{"formula": "gaseous Sn(vinyl)2", "case": "name: divinyltin", "xc": "ωB97X-D3(BJ)", "Hirshfeld charge on the Sn atom [e]": 0.35, "Hirshfeld charge on each vinyl ligand [e]": -0.18}
{"formula": "gaseous SnCl(OH)⁺", "case": "doublet, cation of: chloro(hydroxo)tin", "xc": "ωB97X-D3(BJ)", "Hirshfeld charge on the Sn atom [e]": 0.98, "Hirshfeld charge on the Cl atom [e]": 0.04, "Hirshfeld charge on the hydroxo ligand [e]": -0.02, "Hirshfeld spin population on the Sn atom": 0.51, "Hirshfeld spin population on the Cl atom": 0.22, "Hirshfeld spin population on the hydroxo ligand": 0.27}
{"formula": "gaseous SnCl4(OMe2)", "case": "name: tetrachloro(dimethyl ether)tin", "xc": "ωB97X-D3(BJ)", "Hirshfeld charge on the Sn atom [e]": 0.53, "least positive Hirshfeld charge on one Cl atom [e]": -0.21, "most positive Hirshfeld charge on one Cl atom [e]": -0.15, "Hirshfeld charge on the dimethyl ether ligand [e]": 0.15}
{"formula": "gaseous SnCl2(NMe3)⁻", "case": "doublet, in loosely held pieces, anion of: dichloro(trimethylamine)tin", "xc": "ωB97X-D3(BJ)", "Hirshfeld charge on the Sn atom [e]": -0.12, "Hirshfeld charge on each Cl atom [e]": -0.39, "Hirshfeld spin population on the Sn atom": 0.87, "Hirshfeld spin population on each Cl atom": 0.06}